| Compound | Symmetry | System | Functional | Remark | Principal value of the isotropic elastic dipole tensor, P, for q = +1 and EF = E_VBM (positive = expansive) [eV] |
|---|---|---|---|---|---|
| zinc-blende GaAs | F-43m | interstitial Cu, in its lowest form at each charge | HSE06 | - | 4.5 |
| diamond cubic Si | Fd-3m | interstitial Cu, in the lowest form on its migration path | PBEsol | the same calculation in r2SCAN missed its lab check | 3.1 |